Calculated properties

Ti(OH)$_{3}$⁺ + F + 2e⁻ channel in electron ionization of gaseous TiF(OH)$_{3}$ by PBE0-D3(BJ)//ωB97X-D3(BJ) (remark: not checked against measurements) -> thermochemical threshold at 0 K 13.02 eV
amorphous In-Zn oxide (In:Zn = 1:3), Zn atom (bonded to 4 O; 3.32 Å from the defect) at an O vacancy (charge +2; the missing O was bonded to 1 In and 4 Zn; nearest metals Zn at 2.0 Å, Zn at 2.0 Å, In at 2.3 Å, Zn at 2.8 Å and Zn at 2.9 Å) by HSE06 on r²SCAN geometries (remark: such values missed their lab check; a learned potential made the glass) -> ⁶⁷Zn C_Q -15.5 MHz
bare C54-TiSi2(001), reaction Mo(NtBu)2(NMe2)2 → Mo(NtBu)(NMe2)2* + NtBu* (Mo(NtBu)2(NMe2)2 = bis(tert-butylimido)bis(dimethylamido)molybdenum), 1.57 nm² cell by RPBE//r²SCAN+rVV10 (remark: r2SCAN+rVV10 missed its lab check on barriers; a lower path may exist; other bonds change too; the slab has a lower form) -> ΔE‡ relative to the separated reactants 0.23 eV
clean Au(111), ordered monolayer of the phosphonic acid C18H39O3P (R-PO(OH)2 → RPO3H* + ½ H2, R = octadecyl) by BEEF-vdW on rev-vdW-DF2 geometries (remark: this kind of calculation missed its lab check; without the herringbone reconstruction) -> coverage Γ of lowest E per molecule (tested at 3.43, 3.92 and 4.58) 3.43 molecules/nm²
fluorinated ($\bar{1}$11) surface of monoclinic HfO$_{2}$ with 18.3 F atoms per nm², etch step *HfF4 + HCl(g) → *HfF4-Cl + H (on 1 O) (HCl splitting its H-Cl bond), seven-coordinate hafnium site, initial bond distances 1.96, 1.98, 2.22 Å to oxygen and 2.01, 2.05, 2.14, 2.34 Å to fluorine, 1.31 nm² cell by ωB97M-V//r²SCAN+rVV10 (remark: not checked against measurements; the surface is metastable, as it has a lower form) -> E$_{ads}$ before reaction (negative = bound) -0.36 eV, ΔE from the separated reactants to the product 0.69 eV
L12 LaPd3 (space group Pm-3m), r2SCAN structure by r²SCAN+SOC -> average carrier speed at the Fermi level 8.15 ×10⁵ m/s
Ir(CH$_{2}$CCH$_{2}$)(CO)$_{3}$(ads) → Ir(CO)$_{3}$(ads) + CH$_{2}$CCH$_{2}$(ads) on IrSi(011) with Si termination, axes b < a < c by optB88-vdW//rev-vdW-DF2 (remark: the same calculation in rev-vdW-DF2 missed its lab check) -> energy barrier for the surface reaction from the adsorbed initial state 0.64 eV
AlB2-type NbB2 (space group P6/mmm) by optB88-vdW//rev-vdW-DF2 (remark: not checked against measurements) -> formation free energy at 200 °C including harmonic vibrational contributions -0.679 eV per atom, formation free energy at 300 °C including harmonic vibrational contributions -0.677 eV per atom, formation free energy at 400 °C including harmonic vibrational contributions -0.676 eV per atom